DFT results

According to r²SCAN molecular dynamics, one impact of a neutral 50 eV Ar atom on F-passivated 2×1 Si(100) surface with each dimer atom capped by a single F (perpendicular impact 0.1 Å from the middle of the biggest gap between the top atoms, trajectory 1.89 Å from Si 1.2 Å under the top and 0.15 Å from Si 2.5 Å under the top, substrate T = 0 K) (remark: not checked against measurements; the slab is thin for this impact; one trajectory, not a mean) has a kinetic energy of the Si ejected from the back of 23.63 eV and an exit angle of the Si ejected from the back (from the normal) of 10 degrees.